Calculated properties

crystal; case; method; remark; result
Ta(CH3O)4* + NH2* formation from Ta(CH3O)4(NH2)* on the (10-11) plane of ε-TaN with a terminating N layer; -; RPBE//rev-vdW-DF2; "this method puts whole depositions too far uphill; a bond is so stretched that an adsorbate may be little more than its pieces"; reaction energy with each species adsorbed separately -1.51 eV
the reaction SiH3CH3* → CH3* + SiH3* on Si-terminated CoSi2(111) precovered with 6.3 CH2CHCH2 per nm²; 1.12 nm² cell; RPBE//rev-vdW-DF2; "not checked against measurements; the surface itself rearranges; the layer rearranges into a higher form than its reference, and a lower one may exist; the search may have missed a lower arrangement of the layer"; reaction energy with each species adsorbed separately 1.31 eV
Si(100)-(2×1):F with one F on each dimer atom; "etch step (*Ge)2(*GeF)SiF + F(g) → (*Ge)(*GeF)SiF2 + *Ge• (F• breaking the Si-Ge back bond, from the Si side; Ge in place of three of the site's Si neighbours), 1.18 nm² slab cell"; HSE06-D3(BJ)//r²SCAN+rVV10; "not checked against measurements; its electronic state is in doubt"; reaction energy ΔE_r from the isolated reactants to the product -3.63 eV
H2O* + F* → HF* + OH* step on the (001) facet of the η2 phase of CuAl with Al/Cu termination, Miller indices referred to axes b < c < a; -; r²SCAN+rVV10//rev-vdW-DF2; not checked against measurements; reaction energy with each species adsorbed separately 0.93 eV
loss of one H atom from adsorbed HCOOH to the Mo(110) surface, leaving COOH* and H*, at a (CH3)3CN precoverage of 2.9 per nm²; slab cell with a surface area of 1.75 nm²; RPBE//rev-vdW-DF2; not checked against measurements; reaction energy with each species adsorbed separately -0.72 eV
otherwise clean GaN(10-10); reaction C2H5* + H* → C2H6(g) (recombinative desorption) at two top atoms that face each other across a trough (Ga-C2H5 and N-H), 1.32 nm² cell; ωB97M-V//r²SCAN+rVV10; not checked against measurements; "net reaction energy to the desorbed, separated products 1.18 eV; reaction energy to the adsorbed products, before desorption 0.75 eV; desorption energy of the volatile product 0.44 eV"
SiH2Cl2* → SiHCl2* + H* step on Si-terminated t-WSi2(112) at a CH3 precoverage of 4.8 nm⁻²; slab cell with a surface area of 1.24 nm²; optB88-vdW//rev-vdW-DF2; "not checked against measurements; the surface itself rearranges; the layer rearranges into a higher form than its reference, and a lower one may exist"; reaction energy with each species adsorbed separately -0.27 eV
the reaction N(CH3)2* → CH3NCH2* + H* on Al-terminated D023-ZrAl3(110); -; r²SCAN+rVV10//rev-vdW-DF2; not checked against measurements; reaction energy with each species adsorbed separately 1.07 eV
reaction Ru(dmpd)* → Ru* + dmpd* on Ru(10-15) precovered with 13.3 O per nm²; 1.35 nm² cell, dmpd: 2,4-dimethylpentadienyl; RPBE//rev-vdW-DF2; "this method puts whole depositions too far uphill; the layer rearranges into a higher form than its reference, and a lower one may exist; the search may have missed a lower arrangement of the layer"; reaction energy with each species adsorbed separately 1.44 eV
otherwise H-terminated Ge(001)-(2×1) with a top layer of Si; reaction Cl* + H* → HCl(g) (recombinative desorption) at the two atoms of one dimer (Si-Cl and Si-H), in-plane supercell area 2.56 nm²; RPBE//r²SCAN+rVV10; not checked against measurements; net reaction energy to the desorbed, separated products 2.43 eV
Al(N(CH3)2)Cl* decomposition to Al(N(CH3)2)* + Cl* on the aluminum-terminated (10-11) surface of Ni2Al3; -; r²SCAN+rVV10//rev-vdW-DF2; this method puts whole depositions too far uphill; reaction energy with each species adsorbed separately 0.04 eV
elementary step TiCl4* + SiCl3* → TiCl3* + SiCl4* on Si/Ti-terminated Ti5Si3(0001); -; optB88-vdW//rev-vdW-DF2; "this method puts whole depositions too far uphill; the program warned about an electronic state"; reaction energy with each species adsorbed separately 0.22 eV
the reaction BH3* + Br* → BH2* + HBr* on W(110); -; r²SCAN+rVV10//rev-vdW-DF2; not checked against measurements; reaction energy with each species adsorbed separately 2.41 eV
GaAs (110) surface, otherwise clean; reaction Cl* + H* → HCl(g) (recombinative desorption) at two top atoms that face each other across a trough (Ga-Cl and As-H), in-plane supercell area 1.35 nm²; rev-vdW-DF2//r²SCAN+rVV10; not checked against measurements; net reaction energy to the desorbed, separated products 0.93 eV
the reaction Al(CH3)* → Al* + CH3* on Rh(100); -; RPBE//rev-vdW-DF2; this method puts whole depositions too far uphill; reaction energy with each species adsorbed separately 0.66 eV
reaction SiHCl3* → SiHCl2* + Cl* on Ru/Si-terminated CsCl-type RuSi(110) with 16.5 Ru per nm² preadsorbed; slab cell with a surface area of 0.97 nm²; r²SCAN+rVV10//rev-vdW-DF2; "not checked against measurements; the program warned about an electronic state; an adsorbed state may be short-lived; it may split as it lands; the surface itself rearranges"; reaction energy with each species adsorbed separately -2.96 eV